Simulation summary

Formula & Symmetry & Functional & Magnetic moment [μB/atom] \\
\hline
Tl$_2$SeBr$_2$Cl$_4$ & I4/m, no. 87 & HSEsol & 0.00 \\
Tl$_3$GeTe$_3$ & P$\bar{1}$, no. 2 & DFT-r2SCAN & 0.00 \\